Calculated properties

Cs3Tl2InO6 (C2/m, #12) / HSE06 hybrid DFT (remark: doubtful: it includes the strain energy of another functional's geometry) / mixing energy relative to CsTlO2 and CsInO2 in the R-3m structure: 0.643 meV/atom